formula; symmetry; system; method; result
PdNb8; I4/mmm, tetragonal; -; r2SCAN; lowest optical phonon at the zone centre (negative if imaginary) 120.1 cm⁻¹
Zn3S2Te; P63mc; -; PBEsol; "lowest optical phonon at the zone centre (negative if imaginary) 29.06 cm⁻¹; mean lattice thermal conductivity at 300 K 8.745 W/(m K); lattice thermal conductivity across the c axis at 300 K 9.899 W/(m K); lattice thermal conductivity along the c axis at 300 K 6.436 W/(m K); mean lattice thermal conductivity at 300 K with a single isotope of each element 9.113 W/(m K)"
Li2BaSiTe3Se; Cm, monoclinic; -; rev-vdW-DF2; electron effective mass 0.32 electron masses
Nb2TiZrN2; Pm, monoclinic; constrained to the ZrTiMo2N2 lattice; r2SCAN; "electron-phonon coupling constant λ 0.279; electrons' mean free path at 300 K 7.577 nm"
FeVF6; R-3, rhombohedral; -; HSE12; "elastic constant C44 49.68 GPa; largest spin moment on one atom 4.324 μB; Poisson's ratio (Hill average) -0.010; longitudinal speed of sound in a polycrystal 4.636 km/s; transverse speed of sound in a polycrystal 3.295 km/s; elastic Debye temperature 447.0 K"
Mo2ZrHfGe2; I4mm, tetragonal; -; HSE06; volume 17.4 Å³ per atom
W6RhNi; Pm-3; -; PBEsol; "density of states within about 0.2 eV of the Fermi level 1.109 states/eV per atom; shear modulus (Hill average) 121.5 GPa; Young's modulus (Hill average) 322.1 GPa; elastic constant C11 601.4 GPa; elastic constant C12 160.1 GPa; elastic constant C44 79.63 GPa"
Al5Ni4Co; P4/mmm, tetragonal; -; OFR2; density of states within about 0.2 eV of the Fermi level 0.457 states/eV per atom